DFT results

* NaFe2S4 (P2/m): MACE-MPA-0 (machine-learned potential) E_form -0.54 eV per atom
* rutile TiO2 (P42/mnm), -2.4% uniaxial strain along [001], other dimensions held: PBE (remark: doubtful) static k value 331.6; vs observed: unstrained TiO2 (rutile, P42/mnm): static permittivity = 100 (ceramic)
* Sr2BiTaO6 (R-3), +3% (0001) biaxial strain: PET-OMAD-S+D3(BJ) (machine-learned potential) average volume per atom 14.9 Å³ per atom
* Pt2MnGa (Fm-3m): SevenNet-0 (machine-learned potential) (remark: doubtful: the cell is unstable against strain in DFT) single-crystal elastic constant C11 136.9 GPa, single-crystal elastic constant C12 194.9 GPa, single-crystal elastic constant C44 -47.70 GPa
* ordered Cs0.75Rb0.25F (Cmmm): r2SCAN+D3(BJ) theoretical direct band gap 5.927 eV
* Zr5Ge3 (P63/mcm): PBEsol average volume per atom 19.3 Å³ per atom
* SnGe2Te3 (P3m1): r2SCAN theoretical energy gap 0.54 eV
* CuIn3 (P4/mmm): PBE (remark: doubtful) density of states N(E) averaged over approximately E_F ± 0.2 eV 0.384 states/eV per atom
* In2GaN3 (I-4m2): PBEsol cell length a 3.398 Å, c lattice constant 14.58 Å, calculated density 6.737 g/cc, average nearest-neighbour interatomic distance 2.063 Å
* ordered GeS0.25Se0.25Te0.5 (Pm): PBEsol (remark: doubtful) electron band mass 0.34 m_e
* HfSSe, two-dimensional (2D) nanosheet, cell parameters taken from PtSSe: PBEsol theoretical direct band gap 1.493 eV
* LuInGa2O6 (P-3m1): PBEsol (remark: without LO-TO splitting) highest phonon wavenumber at q = 0 (without LO–TO splitting) 681 1/cm